Computed values

Crystal; Symmetry; Case; Method; Remark; Result
the reaction N2* → 2 N* on Rh(111); -; -; rev-vdW-DF2; not checked against measurements; surface reaction energy ΔE, each adsorbate in its own cell -0.35 eV
a shorted capacitor of polar (Pca21) Hf0.5Zr0.5O2 (001) between W(110) electrodes; -; 8 cation planes thick, ordered alloy, bcc W strained to fit the film, abrupt single-domain model, polarization counted from cubic fluorite, with 1 O added for each outermost cation at its top interface, polarized away from the top interface; r2SCAN+rVV10; "not checked against measurements; includes any change in the interface's reconstruction"; formation energy of the O-rich interface from the stoichiometric one, referenced to O2 at 0 K without correction -4.07 eV per O added
the transition state of the gas-phase abstraction Ru(CH2CHCHCH2)(PhEt) + H → Ru(cyclo[C(CHCH3)CHCHCHCHCH])(CH2CHCHCH2) + H2; -; "doublet path; PhEt: ethylbenzene"; ωB97X-D3(BJ); -; "r_C–H (breaking bond) 1.29 Å; Mayer bond order of the breaking C–H bond 0.54; forming H-H bond distance 1.00 Å; MBO(H–H) for the bond being formed 0.44"
Lu2Ni3Si5; Ibam; r2SCAN structure, axes c < a < b; LAK; -; mean Fermi velocity v_F 5.45 ×10⁵ m/s
gaseous Ag; -; name: silver atom; ωB97M-V//ωB97X-D3(BJ); not checked against measurements; adiabatic ionization energy 7.26 eV
Ir in place of one Ni atom 1.7 Å below the Ni/Si-terminated NiSi(111) surface; -; axes b < a < c; r2SCAN+rVV10 on rescaled rev-vdW-DF2 geometries; the same calculation in rev-vdW-DF2 missed its lab check on pure metals; "Ir_Ni defect formation energy (μ_Ir from solid Ir, μ_Ni from ferromagnetic bulk Ni) -0.56 eV; energy of segregation from the corresponding site 4.0 Å deep to this site (negative if favorable) -0.13 eV"
In-Ga-Zn oxide (amorphous, 10:1:1 metal atomic ratio); -; "O atom (bonded to 3 In; 3.14 Å from the defect) at interstitial H (charge -1; as a hydroxyl; nearest metals Zn at 2.5 Å, In at 2.6 Å, In at 2.6 Å, In at 3.0 Å and In at 3.3 Å)"; LAK on r2SCAN geometries; "such values missed their lab check; a learned potential made the glass; it may ionize in a larger cell; metals trap two of the electrons, and in HSE06 such forms are almost never as stable as charge +1"; ¹⁷O quadrupolar coupling constant C_Q 3.19 MHz
the gas-phase dissociative electron attachment e⁻ + SiH2Me → SiHMe⁻ + H; -; -; r2SCAN-D4//ωB97X-D3(BJ); not checked against measurements; thermodynamic energy threshold E_thr at 0 K 2.17 eV
Si0.5Ge0.5(100)(2×1) with one H per dimer atom; -; etch step H(g) → H (on its neighbour Ge), with the surface's Ge-Ge parted (the first reaction of H• near the Ge-Ge back bond of (*Ge)2(*SiH)GeH), surface unit cell of 1.22 nm²; r2SCAN+rVV10; one random arrangement of the alloy; bond length of the newly formed Ge–H bond in the product state 1.56 Å
HfSiO4; I41/amd; P on Si's site, charge 0, spin 1/2, about C2 symmetry, nucleus: O with 1 P at 1.60 Å and 2 Hf at 2.22 to 2.30 Å, 1.6 Å from the atom with the most spin, mean of 2 alike; DD-PBE0 on HSE06 geometries; this charge is never the stable one; "isotropic ¹⁷O hyperfine constant A_iso -18.6 MHz; axial component of the ¹⁷O hyperfine tensor, (A∥ − A_iso)/2 -4.19 MHz; quadrupolar coupling constant χ of oxygen-17 -5.97 MHz; atomic spin population (Voronoi partitioning) 0.025 electrons"
Si at the Σ7 (321)/[-111] symmetric tilt GB in bcc Mo; -; Mo substitutional site, 0.8 Å off the boundary plane, 1 solute/0.93 nm²; r2SCAN; this method missed its lab check; ΔE_seg (bulk Mo substitutional reference, negative = exothermic segregation) -0.23 eV
clean Ru(0001); -; "reaction Ru(EtCp)2 → C14H17Ru* + H* (by C-H scission; Ru(EtCp)2 = bis(ethylcyclopentadienyl)ruthenium) at a full inhibitor layer of thiophene (bound by thiophene → C4H4S*; 2.5 per nm²), less one molecule per cell,, 1.57 nm² surface unit cell"; rev-vdW-DF2//r2SCAN+rVV10; not checked against measurements; energy change of reaction from isolated reactants to adsorbed products -0.52 eV